DFT results

compound & symmetry & case & theory & remark & result \\
\hline
LiTl$_{4}$F$_{5}$ (lithium thallium fluoride) & I4/m, #87 & - & r2SCAN & - & volume per atom 18.2 A^3/atom \\
TiHfB2 & Amm2 & - & HSE06 & - & incompressibility 213 GPa \\
Hf2CO & P4/nmm & - & LAK & doubtful: it relaxed to a cell whose proportions differ from the given one's by over 8% & volume per atom 13.0 A^3/atom \\
TiHf$_{2}$S$_{4}$Se$_{2}$ & P3m1, #156 & - & rVV10 & doubtful: the k-mesh, or the interpolation on it, may be too coarse & lowest ω$_{opt}$(Γ) (< 0 if imaginary) -90.65 cm-1 \\
CdHg$_{2}$Zn$_{2}$Se$_{5}$ (cadmium mercury zinc selenide) & R3m, #160 & biaxial ε$_{∥}$ = +3.6%, (0001) plane & Stillinger-Weber (force field) & without LO-TO splitting & highest-frequency Γ mode without LO–TO splitting 302 cm-1 \\
HfZrPtS6 & P3m1 & - & r2SCAN+D3(BJ) & without LO-TO splitting & highest-frequency Γ mode without LO–TO splitting 360 cm-1 \\
ZnGa2HfN4 & I-42m & - & LDA & - & electron band mass 0.37 m0 \\
MgHg$_{3}$Te$_{4}$ (magnesium mercury telluride) & R3m, #160 & - & r2SCAN & - & lowest ω$_{opt}$(Γ) (< 0 if imaginary) 17.70 cm-1; in-plane (⊥ c) lattice thermal conductivity at 300 K 1.301 W/m·K \\